Simulation summary

Calculations on Cu4Zn3Ga [#166] (start: r²SCAN) with G0W0 from r2SCAN yield an inelastic lifetime τ of 2 eV electrons in the G0W0 approximation of 24.4 fs, a G0W0 electron inelastic scattering length at 2 eV of 24.0 nm, a hot-hole lifetime at 2 eV (G0W0) of 21.0 fs, an inelastic mean free path (IMFP) of 2 eV holes from G₀W₀ of 16.2 nm and a G0W0 electron inelastic scattering length at 5 eV of 5.1 nm.

With r2SCAN, we obtain for SrCuBS4 [#82] a calculated band gap of 0.16 eV.

With r2SCAN+rVV10, we obtain for Ti2Te2S [R-3m] a bulk modulus B of 44 GPa.

Calculations on Ag2HgGeTe2S2 [#5] with r2SCAN+rVV10 yield a magnetic moment per atom of 0.00 μB per atom.